DFT results

compound & symmetry & functional & calculated energy gap [eV] \\
\hline
LT-PtTiGe & - & GW (G₀W₀@HSE06) & 1.45 \\
In$_4$Ni$_2$Y & I4/mmm & WC & 0.00 \\